Crystal, Space group, Case, Method, Remark, Result
β-Si₃N₄ (0001) facet functionalized with NH₂ at 6.0/nm² and NH at 6.0/nm², -, "N atom (in a molecule with no bond to the surface; bonded to N and C) of intact adsorbed benzotriazole, coverage = 0.67/nm2", r2SCAN on r2SCAN+rVV10 geometries, -, ground-state partial charge on N from Bader analysis -0.59 e
TiSi₂, Fddd, "freestanding (010) thin film (t = 0.62 nm), a the smallest lattice constant and c the largest, thickness 9 atomic layers, Si outermost on each face with the cut 0.72 Å above the next Ti layer, ordered one-sided adsorption of 4.9 N atoms per square nanometer on top", r2SCAN, not checked against measurements; partly reconstructed from the ideal cut, "surface binding energy per adsorbed N atom with respect to ½ N₂ (negative if favourable, not ZPE-corrected) -0.52 eV"
near-interfacial O_i defect in an a-Al₂O₃/a-InGaZn₄O₇ stack, -, "0.7 Å into the amorphous Al2O3 from interface 1, bonded to 1 Al + 3 Zn at charge +1, bonded to 1 Al + 1 Ga + 1 Zn at charge -2", HISS, one site in one model; the defect moves or rebonds away from this site; not converged with the cell's size; the same calculation in HSE06 missed its lab check, (0/-2) charge transition level above the VBM of amorphous InGaZn₄O₇ 1.78 eV
amorphous In-Ga-Zn-O (In:Ga:Zn = 3:2:1), -, "O atom (bonded to 3 In and 1 Zn at 2.08 to 2.36 Å), quenched, defect-free, sample ID 5", LAK on r2SCAN geometries, such values missed their lab check; a learned potential made the glass, nuclear quadrupole coupling constant C_Q of ¹⁷O 3.26 MHz
Si-rich a-SiN:H with 13 at.% H (Si₅₂N₅₆H₁₆ model), -, "reaction Si-H + H2 → Si-H + H2 of one molecule with one Si-H bond, cleavage of one 1.48 Å bond chosen for a low-lying product, between an attacked Si bonded to 2 H and 2 N and a leaving H bonded to 1 Si", PBE0-D3(BJ) on r2SCAN+rVV10 geometries, the glass is a bond-switching model, calculated supercell bandgap at the Γ point prior to insertion of the molecule 3.99 eV; calculated zone-center band gap of the supercell with the intact molecule next to the reaction site 3.97 eV; calculated zone-centre energy gap of the cell at the reaction's saddle point 3.93 eV; calculated supercell band gap at Γ in the product state 3.99 eV
(101) face of alpha-cristobalite SiO₂ carrying 4.9 hydroxyls per square nanometre as single silanols, -, "C atom (in C8H17N2Ni; bonded to 3 H and C; 1.1 Å above the adsorbate-free surface's top heavy atom) of the adsorbed product of the step O-H* + Ni(iPr-amd)2 → O-Ni(iPr-amd)* + HiPr-amd (iPr-amd = N,N'-diisopropylacetamidinato), coverage = 0.61/nm2", HSE06 ΔSCF on r2SCAN+rVV10 geometries, "its lab check passed, but had no case like this; the product may have lower forms", "C 1s binding energy (referenced to the vacuum level of the adsorbate-free surface, calibrated to one measured line) 289.88 eV"
OH-terminated amorphous InGaZnO₄ (6.9 OH nm⁻²), -, "reaction O-SnCl3* + H2O → O-SnCl2(OH)* + HCl (co-reactant's ligand exchange; following O-H* + SnCl4 → O-SnCl3* + HCl; the grafted Sn is bonded to one O and one OH of the surface), 1.16 nm² surface cell", HSE06-D3(BJ)//r2SCAN+rVV10, not checked against measurements; one patch of a glass that a learned potential made, reaction energy from separated reactants to separated products 0.38 eV
amorphous In₂O₃, -, "In atom (with a share of the trapped electrons; neighbours O at 2.14, 2.16, 2.19, 2.22 and 2.29 Å; nearest metal In at 2.86 Å; 2.12 Å from the defect) at an O vacancy (charge 0; the missing O was bonded to 4 In; nearest metals In at 1.9 Å, In at 2.1 Å, In at 2.3 Å, In at 2.8 Å and In at 3.9 Å)", r2SCAN, a learned potential made the glass; the structure isn't a minimum in HSE06; it may ionize in a larger cell, change in s-orbital occupation in the atomic sphere relative to the same atom in the defect-free structure 0.05
aqueous species Ca(C₃H₂O₄)(OH)(H₂O)₅⁻, -, "capped trigonal prismatic, singlet, ligand bound by 1 carboxyl O; ligand, in any protonation state: malonate", ωB97M-V/SMD//B3LYP-D4 with no outer waters, -, Wiberg bond index between Ca and the carboxyl O of the ligand 0.07; Wiberg index W_Ca–OH 0.05; lowest Wiberg index between calcium and an aqua ligand 0.05; Ca–H₂O Wiberg bond order (highest value) 0.06
HfZrO₄, Pc, "fluorine incorporated on the oxygen sublattice neighboring aluminum incorporated on the zirconium sublattice, polar orthorhombic phase, Hf and Zr in alternate (001) planes, charge -1, spin 1/2, on the O site with 1 Hf and 2 Zr at a mean 2.11 Å, about C1 symmetry, nucleus: Hf with 7 O at 2.05 to 2.28 Å, 3.29 Å from the atom with the most spin", HSE06, -, spin density integrated over the atom's Voronoi cell 0.105 electrons; site-projected net spin of p character (PAW sphere) 0.002 electrons; Nd↑ − Nd↓ in the atom's PAW sphere 0.082 electrons
N on C's site with added H near the interface of nitrided SiO2 on the polar faces of 4H-SiC, -, "Si-face 4H-SiC(0001)/nitrided SiO₂ interface 1, 1.4 Å on the 4H-SiC side", r2SCAN, one site in one model; its depth differs with its charge; not checked against measurements, "energy to release H into an interstitial site 4.9 Å into 4H-SiC, Fermi level at the 4H-SiC valence-band maximum 1.48 eV; energy gained by moving H from an interstitial site 4.9 Å into 4H-SiC to the bound site, EF at the gap centre of 4H-SiC 1.48 eV"
"Lu:ZrO₂ in the antipolar Pbca phase, 6.25 cation% Lu, with compensating V_O on 1.56% of O sites", -, "coherent with the (001) plane of the polar phase at +2% biaxial strain, in its own most stable orientation, one SQS supercell (Zr₃₀Lu₂O₆₃)", HSE06 on r2SCAN+rVV10 geometries, not checked against measurements, "shift of the highest occupied level from its position in the polar Pca2_1 film, using anion alignment -0.08 eV; CBO with respect to the polar Pca21 film, aligned at the anions 0.03 eV"
amorphous In-Ga-Zn-O (In:Ga:Zn = 1:4:1), -, "O atom (bonded to 1 In and 2 Ga; 3.23 Å from the defect) at interstitial H (charge -1; as a hydroxyl; nearest metals In at 2.4 Å, Ga at 2.5 Å, Ga at 2.7 Å, In at 2.8 Å and In at 2.8 Å)", r2SCAN, "not checked against measurements; a learned potential made the glass; metals trap two of the electrons, and in HSE06 such forms are almost never as stable as charge +1; includes a lasting rearrangement of the glass; without the cell's charged background, about 0.2 eV higher per unit of positive charge; with the core hole its sign may differ", initial-state ΔBE(O 1s) vs. the O mean in the defect-free film -0.09 eV; initial-state chemical shift of the O 1s XPS binding energy from the same atom's defect-free value -0.45 eV
Nb, Im-3m, "F migration by the interstitial mechanism, under 1 bar each of HF and H2, as if the solution stayed dilute and no compound formed", r2SCAN+rVV10 + harmonic transition-state theory on rescaled r2SCAN geometries and vibrations, not checked against measurements, log₁₀[Φ/(atoms m⁻¹ s⁻¹)] at 100 °C 4.6; log₁₀[Φ/(atoms m⁻¹ s⁻¹)] at 400 °C 10.4; log₁₀[Φ/(atoms m⁻¹ s⁻¹)] at 800 °C 13.2
reaction 5 MoCl4(g) + 29/3 SiH3CH3(g) → Mo5Si3(s) + 20/3 SiHCl3(g) + 67/6 H2(g) + 29/3 CH3(g), -, -, ωB97M-V with measured sublimation enthalpies and rev-vdW-DF2's formation energy of the solid, this method missed its lab check, ΔrH(298 K) -2.02 eV
fluorinated wurtzite ZnO(101̄0) with 11.9 F per nm², -, "I atom (in H2ISi; bonded to Si) of reacted SiH2I2 (split into FH2ISi (with F from the slab, with no bond to the surface) and I (on Zn)), coverage = 0.75/nm2", PBEsol ΔSCF on r2SCAN+rVV10 geometries, "not checked against measurements; the surface is metastable, as it has a lower form; other products may be lower", chemical shift ΔEb of the iodine 3d5/2 binding energy relative to iodine bonded to silicon in SiH₂I₂ vapour -0.38 eV